DFT results

| crystal | system | functional | remark | log10 of the backward rate constant in s⁻¹ (300 °C, per site at unit coverages) |
|---|---|---|---|---|
| reaction Mo(HN(CH3)2)N* → MoN* + HN(CH3)2* on Mo/N-terminated β-Mo2N(001) | - | harmonic transition-state theory on r2SCAN+rVV10//rev-vdW-DF2 | the same calculation in rev-vdW-DF2 missed its lab check on barriers | 7.1 |
| reaction Ru(chd)(CO)3* → Ru(CO)3* + chd* on Ru(10-11) | chd: 1,3-cyclohexadiene | harmonic transition-state theory on rev-vdW-DF2 | this method missed its lab check on barriers; a ligand is bound by another atom than usual; the saddle has no imaginary mode on a rigid slab; the barrier may be too low, as DFT didn't follow the whole path; an earlier saddle may be higher | 6.7 |